Task: estimate the DFT (r2SCAN) result for NpS2 (space group #129).
Answer: N(E) within ~0.2 eV of E_F 0.664 states/eV per atom, spin polarization around the Fermi energy 72.03 % and highest spin moment of any atom 3.579 μB

Q: What does DFT (r2SCAN) give for CaMg5AlGa (space group C2/c)?
A: The N(E) within ~0.4 eV of E_F is 0.355 states/eV per atom.

Q: What does rVV10 give for ScTaO4 (space group P2/m)?
A: The Hill shear modulus is 39.08 GPa, the E_VRH is 98.63 GPa, the median optical excitation energy is 7.285 eV and the Hill-averaged Poisson ratio is 0.262.

Task: estimate the HSE06+D3(BJ) result for a neutral I vacancy (site 1 of 3) in Y2H2BrI3 (space group P3m1) (32-atom cell).
Answer: calculated largest spacing between adjacent energy levels near the Fermi level 2.092 eV, calculated energy gap between occupied and unoccupied states 1.168 eV, total magnetic moment per cell 1 μB and highest spin moment of any atom 0.140 μB

Task: estimate the DFT (r2SCAN) result for a (010) slab of potassium ditungstate (K2W2O7) (space group #14) (20.6 Å thick).
Answer: electron affinity χ 3.2 eV

Task: estimate the DFT (PBEsol) result for a (10-10) slab of HfZrSn (space group #189) (6.7 Å thick).
Answer: N(E) within ~0.2 eV of E_F 1.419 states/eV per atom

Q: What does MACE-MPA-0 (machine-learned potential) give for a (110) slab of VPdAu (space group #107) (5.8 Å thick)?
A: The surface energy σ is 1.5 J m-2.

Q: What does DFT (r2SCAN) give for KAuC2 (space group #12)?
A: The volume is 23 A^3/atom.

Task: estimate the hybrid DFT (HSE06) result for a neutral indium-on-zirconium antisite defect (14-fold site) in Zr6MnIn2 (space group #189) (27-atom simulation cell).
Answer: N(E) within ~0.4 eV of E_F 0.785 states/eV per atom

Task: estimate the DFT (r2SCAN) result for Ru2NiCuAl2 (space group P4mm).
Answer: a 2.952 Å and c lattice constant 8.625 Å

Task: estimate the PET-OMAD-S (machine-learned potential) result for Sc12Ir2TeSe3 (space group #174).
Answer: incompressibility 78 GPa

Q: What does DFT (PBEsol) give for La3GaAl4O12 (space group #8)?
A: The incompressibility is 117 GPa.

Q: What does AM05 give for a (100) slab of BaScAu (space group #129) (12.0 Å thick)?
A: The N(E) within ~0.2 eV of E_F is 1.393 states/eV per atom.

Q: What does SevenNet-0 (machine-learned potential) give for a neutral missing niobium atom in ScNbB3 (space group #63) (pure-element reservoirs, 50-atom supercell)?
A: The E_form is 3.4 eV.

Q: What does DFT (r2SCAN) give for a (001) slab of AuBiTe (space group #198) (3.4 Å thick)?
A: The average nearest-neighbor distance ⟨d_NN⟩ is 2.799 Å, the vertical distance between the film's topmost and bottommost nuclei is 1.687 Å and the shortest interatomic contact is 2.796 Å.

Q: What does OFR2 give for C54-titanium disilicide (remark: doubtful: it includes the strain energy of another functional's geometry)?
A: The heat of formation is -0.5 eV atom⁻¹.
Experiment gives it a formation enthalpy of -42.9 kcal/mol (298 K).